First-principles data

r²SCAN gives MnFeAl$_2$ in I4/mmm, no. 139 a ΔE$_f$ of -0.29 eV per atom.